Computed values

Crystal  Symmetry  Theory  Total magnetization from a noncollinear calculation [μB per formula unit]
FeSbO4  Cm  r2SCAN+U, by a search for non-collinear orders  1.67
Mn2Ir2Al  I4/mmm  r2SCAN, by a search for non-collinear orders  0.00